| Compound | System | Method | Remark | Result |
|---|---|---|---|---|
| a Ge dangling bond (backed by three Ge) with added H near the interface of GeO2 on Ge(110) | 0.9 Å into the Ge from interface 1 | HISS | one site in one model; a lower structure may be missing; not checked against measurements | passivation energy E$_{pass}$ vs. molecular H$_2$ (E$_F$ = E$_v$ + E$_g$/2 of Ge, exothermic if negative) -0.85 eV |
| C substituting for O, with H added, near the a-Al$_2$O$_3$/a-InGaZnO$_4$ interface | within non-crystalline InGaZnO$_4$, 3.5 Å from interface no. 2 | r2SCAN | one site in one model; includes a wider rearrangement of the stack; an unsure charge correction; the passivant doesn't stay bonded at the defect; not checked against measurements | ΔE$_{pass}$ relative to H$_2$ molecules, E$_F$ at mid-gap of a-InGaZnO$_4$ (negative = exothermic) -0.92 eV |